Simulation summary

crystal  symmetry  system  theory  remark  result
Cu2Al3  P-3m1, #164  free-standing 0.62 nm diameter [10-10] nanowire, 15 atoms per repeat, as Al9Cu6, 300 K, current along the wire, by projection on atomic spheres  r2SCAN  magnetic here, unlike the bulk, perhaps spuriously; another spin state competes  proportion of the total ballistic conductance G_bal on atoms with reduced coordination 97.0 %
alpha-Al2O3  R-3c  C on Al's site next to Ca on Al's site, charge -3, spin 1/2, about C1 symmetry, nucleus: O with 1 C at 1.41 Å, 2 Al at 1.85 to 1.92 Å and 1 Ca at 2.12 Å, 1.41 Å from the atom with the most spin  HSE06  -  ¹⁷O A-tensor eigenvalue of smallest magnitude -3.97 MHz; ¹⁷O HFC principal value Aii (second largest in magnitude) -6.62 MHz; largest-magnitude principal value of the ¹⁷O hyperfine tensor -38.8 MHz; core contribution to the ¹⁷O Fermi contact term 6.66 MHz
monolayer MoS2, with one top S in 16 missing  -  etch step CH3Cl(g) → CH3 (near the surface, with no covalent bond to it) + Cl (on 3 Mo) (CH3Cl breaking its C-Cl bond), 1.40 nm² cell  transition-state theory on RPBE//r²SCAN+rVV10  not checked against measurements  log10 of the elementary-step rate per free surface site in s⁻¹ from the gas at p = 1 Torr and T = 25 °C -23.1; log10 of the elementary-step rate per free surface site in s⁻¹ from the gas at p = 1 Torr and T = 250 °C -12.1; log10 of the elementary-step rate per free surface site in s⁻¹ from the gas at p = 1 Torr and T = 600 °C -6.0
GaSb:Ge (F-43m, N_Ge = 2.7×10²⁰ cm⁻³, 1.56% of Ga sites)  -  periodic array of neutral dopants, at the undoped r2SCAN+rVV10 lattice, no spin-orbit coupling  LAK on r²SCAN geometries  the same calculation in HSE06 missed its lab check; the sampled k-points may miss some valleys  absorption-edge upshift ΔE (undoped host + jellium, same electron concentration n) 0.384 eV; optical effective mass of the undoped host with the same number of electrons added in a jellium background 0.162 m_0; unscreened Drude plasma energy with the dopants replaced by jellium at the same free-electron density 1.53 eV
gas-phase formation of MoO(OH)4 and HCl from MoO(OH)3Cl and H2O by protonolysis  -  -  r²SCAN-D4//ωB97X-D3(BJ)  the same calculation in ωB97M-V missed its lab check on transition metals' reaction enthalpies  enthalpy change of the reaction at 298 K 30.9 kJ/mol
4H-SiC  P63mc  Cl on C's site next to P on Si's site, in its lowest form at each charge  HSE06  its two charges lie on unlike sites or axes; a charge isn't stable at this strain; not checked against measurements  Fermi level above EV at which the stable charge state changes between +2 and +1, with +2% biaxial strain in the (001) plane 2.327 eV
Co atom inserted into amorphous Na2Si2O5  -  mean over cells' lowest sites  r²SCAN+rVV10 on r²SCAN geometries  not checked against measurements; a learned potential made the glass; inside a band  E(2+/3+) - E_VBM -0.55 eV
ordered Ga0.875Al0.125As  F-43m, #216  point defect Ge_Ga, an ordered alloy, on the 4a site with 4 As neighbours at a mean 2.46 Å, with the pure elements as reservoirs  rev-vdW-DF2 with HSE06 band edges  not checked against measurements  formation energy (EF = Eg/2) 0.94 eV; favored charge state for the Fermi level at the gap center 1 e
zirconium nitride (ZrN)  Fm-3m, #225  O trapped at a vacancy of N, O next to 6 Zr  RPBE on rescaled r²SCAN geometries  not checked against measurements  interstitial O–vacancy binding energy without zero-point correction (positive = attractive) 3.85 eV; energy released when the vacancy captures an interstitial O atom (positive if exothermic, with r²SCAN zero-point correction) 3.91 eV
amorphous SiO2 surface carrying 4.1 × 10¹⁴ OH/cm²  -  band of the bend of OH bonded to Si (mixed with the Si-O stretch of OH bonded to Si; motion of the slab's own bonds; the 3rd highest in wavenumber of 3 such; 2 modes per cell) at the reacting site before the step O-H* + SiH3(NiPr2) → O-SiH3* + HNiPr2, 1.5 nm² cell  PBEsol  not checked against measurements; one small patch, and a learned potential made the glass; rough, from few k-points  sum of the two in-plane components of the infrared intensity per cell 960 km/mol
trimolybdenum silicide (Mo3Si)  Pm-3n, #223  interstitial Co diffusion  RPBE on r²SCAN geometries  not checked against measurements  3D migration barrier 0.73 eV; solution energy at the highest saddle point, relative to bulk Co 5.02 eV
hydroxylated anatase TiO2(001), with 4.7 terminal OH per nm²  -  reaction O-H* + MoO2Cl2 → O-MoO2Cl* + HCl (first ligand exchange), 1.28 nm² cell  ωB97M-V//r²SCAN+rVV10  r2SCAN+rVV10 missed its lab check on barriers; a more strongly bound state lies off this path; the path ends above the lowest product, and the step's own rise may be far lower  ΔE‡_overall, largest rise from any state to a subsequent one, desorption step included 0.71 eV
the transition state of the gas-phase protolysis B(CH3)3 + HBr → BBr(CH3)2 + CH4  -  singlet path  ωB97X-D3(BJ)  -  length of the developing hydrogen–carbon bond 1.43 Å; Mayer bond order of the incipient H···C bond 0.33
gas-phase ligand exchange Ti(N(CH3)2)3Cp + SiH2Cl2 → Ti(N(CH3)2)2CpCl + SiH2ClN(CH3)2  -  -  transition-state theory with Eckart tunneling on PW6B95-D3(BJ)//ωB97X-D3(BJ)  not checked against measurements  log10 of the high-pressure-limit rate constant (cm³ molecule⁻¹ s⁻¹) at 100 °C -20.0; log10 of the high-pressure-limit rate constant (cm³ molecule⁻¹ s⁻¹) at 200 °C -19.5; log10 of the high-pressure-limit rate constant (cm³ molecule⁻¹ s⁻¹) at 300 °C -19.2; log10 of the high-pressure-limit rate constant (cm³ molecule⁻¹ s⁻¹) at 400 °C -18.9
amorphous In-Ga-Zn oxide (In:Ga:Zn = 3:1:2)  -  In atom (bonded to 5 O and 1 H; to 6 O without the defect; 2.14 Å from the defect) at an O vacancy holding two H (charge 0; as two H on metals; the missing O was bonded to 4 In; nearest metals In at 2.1 Å, In at 2.2 Å, In at 2.5 Å, In at 2.5 Å and Ga at 3.6 Å)  r2SCAN  such values missed their lab check, which had only other elements; a learned potential made the glass  ¹¹⁵In quadrupolar coupling constant C_Q 173 MHz; asymmetry parameter of the nuclear quadrupole interaction 0.55
diffusion of the Si self-interstitial in bulk B20 CoSi  -  -  r2SCAN  this method missed its lab check; the defect's lowest form includes an antisite, and might come apart  barrier to migration 0.80 eV
CuAl2  I4/mcm  Mn-N pair (Mn on Cu's site and interstitial N), θ phase structure, 96-site supercell  PBEsol on rescaled r²SCAN geometries  not checked against measurements; the functionals find different magnetic states; may not be converged with the k-mesh; only an order of magnitude, with no vibrational entropy  base-10 logarithm of the mass-action constant for pair formation at 100 °C (dilute solution, concentrations per host atom) 2.1; base-10 logarithm of the mass-action constant for pair formation at 400 °C (dilute solution, concentrations per host atom) 1.8
amorphous multicomponent oxide with In, Ga and Zn cations in a mole ratio of 1:3:2  -  Ga atom (bonded to 4 O; 3.77 Å from the defect) at an O vacancy (charge +2; the missing O was bonded to 2 Ga and 1 Zn; nearest metals Ga at 2.0 Å, Zn at 2.2 Å, Ga at 2.2 Å, Ga at 2.9 Å and Ga at 2.9 Å)  LAK on r²SCAN geometries  such values missed their lab check; a learned potential made the glass  ⁷¹Ga quadrupolar coupling constant C_Q 21.6 MHz
aluminum (Al)  Fm-3m, #225  P trapped at a vacancy, P next to 12 Al, including the vacancy's formation, P taken from P2 gas  r²SCAN+rVV10 on rescaled r²SCAN geometries  not checked against measurements  E_sol (no ZPE) -0.46 eV; zero-point-corrected dissolution energy (zero-point term from r²SCAN) -0.48 eV
isolated Au adatom on Rh(111) under 1.5% biaxial tensile strain  -  -  transition-state theory on PBEsol  not checked against measurements  hopping rate per path in the easiest direction at 25 °C 4.3e+09 s⁻¹; hopping rate per path in the easiest direction at 100 °C 1.3e+10 s⁻¹; hopping rate per path in the easiest direction at 250 °C 4.8e+10 s⁻¹
the gas-phase ligand exchange HfH2(CH3O)2 + AlH3 → HfH3(CH3O) + AlH2(CH3O)  -  -  transition-state theory with Eckart tunneling on r²SCAN-D4//ωB97X-D3(BJ)  not checked against measurements; in ωB97M-V at 300 °C it's limited by the products' separation, so only an upper bound; overstated, as the saddle lies below the reactants; the pair may be trapped as a complex  log10 of the high-pressure-limit rate constant (cm³ molecule⁻¹ s⁻¹) at 100 °C -19.0; log10 of the high-pressure-limit rate constant (cm³ molecule⁻¹ s⁻¹) at 200 °C -16.8; log10 of the high-pressure-limit rate constant (cm³ molecule⁻¹ s⁻¹) at 300 °C -15.4; log10 of the high-pressure-limit rate constant (cm³ molecule⁻¹ s⁻¹) at 400 °C -14.4
a-HfO2 (6.7 OH/nm²)  -  recoil ejection of OH from the surface, kick along the outward normal to the group OH as a whole, which has 2 O-Hf bonds to the surface and whose O lies 1.41 Å below the highest atom, 1.19 nm² cell at 0 K, one trajectory after a recoil of 8.147 eV  r²SCAN molecular dynamics  a learned potential made the glass  ΔPE at 5.73 fs 1.15 eV; ΔPE at 12.15 fs 2.92 eV; ΔPE at 18.32 fs 3.93 eV; ΔPE at 26.68 fs 4.72 eV; ΔPE at 37.16 fs 5.42 eV; ΔPE at 47.66 fs 5.89 eV
ZnSe (F-43m) with In on 1.56% of the Zn sites (3.4×10²⁰ cm⁻³)  -  periodic array of neutral dopants, at the undoped r2SCAN lattice, no spin-orbit coupling  LAK on r²SCAN geometries  the same calculation in HSE06 missed its lab check; its carriers are neither clearly free nor bound  calculated doping-induced band gap change between the host-like band edges -0.072 eV
cubic calcium fluoride  -  point defect K_Ca  DD-RSH-CAM  -  minimum K–F interatomic distance in charge state +1 2.43 Å; potassium displacement from the lattice site in the +1 charge state 0.13 Å; minimum K–F interatomic distance in charge state 0 2.51 Å; potassium displacement from the lattice site in the 0 charge state 0.06 Å; minimum K–F interatomic distance in charge state -1 2.56 Å; potassium displacement from the lattice site in the -1 charge state 0.00 Å